First-principles data

Q: What does rMS-RPBEl give for OsO2Cl2 in No. 139?
A: The computed VBM–CBM gap is 0.00 eV.

Task: estimate the GGA-PBEsol result for BeZnSeTe in P3m1.
Answer: computed VBM–CBM gap 1.31 eV

Task: estimate the M08-SO result for Zn8SeTe7 in No. 25.
Answer: computed VBM–CBM gap 3.38 eV

Task: estimate the HISS result for a (10-10)-oriented surface of Ti6CuTe2 in No. 189 (6.1 Å thick film).
Answer: computed VBM–CBM gap 0.00 eV

Task: estimate the r²SCAN result for a (11-20)-oriented surface of Y3AsS2 in No. 164 (7.9 Å thick film).
Answer: computed VBM–CBM gap 0.00 eV

Q: What does HSE give for BaCuO4 in No. 2?
A: The computed VBM–CBM gap is 2.20 eV.

Q: What does HSE give for a (110) slab of Sc2HfCu (roughly 9 angstroms thick, using the ordered phase's crystallographic axes, outermost copper atoms replaced by gold)?
A: The computed VBM–CBM gap is 0.00 eV.

Q: What does HSE give for Li2MgZnN2 in No. 160?
A: The computed VBM–CBM gap is 2.64 eV.